DFT results

Crystal, System, Theory, Remark, Result
C_O-H complex near the a-HfO₂/a-In₃GaZn₂O₈ interface, 6.4 angstroms inside the In₃GaZn₂O₈ (amorphous) from interface 2, DFT-r2SCAN, one site in one model; one charge is only metastable; the passivant doesn't stay bonded at the defect; includes a wider rearrangement of the stack; the same calculation in HSE06 missed its lab check, Fermi level above the amorphous In₃GaZn₂O₈ VBM at which charge states +7 and +6 have equal formation energy 2.80 eV; Fermi level above the amorphous In₃GaZn₂O₈ VBM at which charge states +5 and +4 have equal formation energy 3.30 eV
O_i near the a-Al₂O₃/a-In₃GaZn₂O₈ interface, "located 6.2 Å from interface 2 within a-In₃GaZn₂O₈, at q = +2 bonded to 1 In + 2 O, at q = -2 bonded to 2 In + 1 Zn", DFT-r2SCAN, one site in one model; a metastable level in HSE06; the glass itself may hold the carrier; the same calculation in HSE06 missed its lab check, Fermi level above the amorphous In₃GaZn₂O₈ VBM at which charge states +1 and 0 have equal formation energy 0.30 eV